First-principles data

formula & symmetry & theory & density of electronic states g(E) within roughly 0.2 eV on either side of the Fermi level [states/eV per atom] \\
\hline
LaAuZnAs2 & P3m1 & DFT-r2SCAN & 0.047 \\
TaMo7 & Immm & DFT-HSE06 & 0.410 \\